First-principles data

When MnPtFe6 (P4/mmm) is calculated with r2SCAN, the electronic density of states near the Fermi level (within about 0.4 eV) is 0.715 states/eV per atom, the spin polarization near the Fermi level is -45.15 % and the maximum local spin moment is 3.168 Bohr magnetons. When Ta3WMo3 (R3m) (under -2.25% of biaxial strain in the (0001) plane) is calculated with PBEsol, the electronic density of states near the Fermi level (within about 0.4 eV) is 0.490 states/eV per atom. When Zr3C2N (Immm) is calculated with PBE, the electronic density of states near the Fermi level (within about 0.4 eV) is 0.212 states/eV per atom, the Drude plasma energy ħω_p averaged over directions is 5.275 eV, the directionally averaged resistivity–mean free path product is 14.18 10⁻¹⁶ Ω m² and the mixing energy relative to ZrN and ZrC in the Fm-3m structure is -48.39 meV per atom. We ran PBE on the neutral vacancy in gold (27-atom cell) (remark: doubtful) and found that its electronic density of states near the Fermi level (within about 0.4 eV) is 0.356 states/eV per atom.